[DSH] AlLuSe4Zn in I-4: calculated band-gap energy = 3.87 eV
[DFT-r2SCAN] Sc6CN2 in C2/m: a = 14.28 angstrom, unit cell dimension b = 3.257 angstrom, lattice parameter c = 6.569 angstrom, crystallographic density Dx = 3.470 g/cc, ⟨dNN⟩ = 2.233 angstrom, β angle of the conventional unit cell = 104.1 degrees